rev-vdW-DF2//r2SCAN+rVV10 predicts that butane adsorbed on α-cristobalite SiO2(101) with 4.9 single silanols per nm² (coverage 0.61 per nm², intact) (remark: the same calculation in r2SCAN+rVV10 missed its lab check) has a binding energy to the surface (negative if bound) of -0.31 eV.